[r²SCAN+D3(BJ)] AlPSiS (P3m1), 2D sheet, layer count 2: harmonic average of the effective mass of holes over crystal directions = 3.695 m_0
[r²SCAN] Mn₃Pt (Pm3̄m), (111)-oriented surface, t_film = 4.1 Å: magnetic moment = 2.20 μ_B/atom
[PET-OMat-S (machine-learned potential)] La2Cu6P3 (P-62m): volume = 16.5 Å3/atom
[r²SCAN] Ti₂Pd₉Ge (P4/mmm), neutral vacancy on the germanium sublattice (V_Ge), 48-atom simulation cell: electronic density of states near the Fermi level (within about 0.4 eV) = 0.422 states/eV per atom